Computed values

slab model of the tetragonal ZrO2 (101) surface (P42/nmc, free-standing, 6 cation layers), indexed on a 3.6 × 3.6 × 5.2 Å cell, with 2 H2O taken up on each face, doped with 2 N for O and 1 O vacancy per 45 Å² cell, dopants in the middle layers / LDA on r2SCAN+rVV10 geometries (remark: not checked against measurements) / N solution energy E_sol (NH3 as source, H2O as by-product) 2.981 eV per N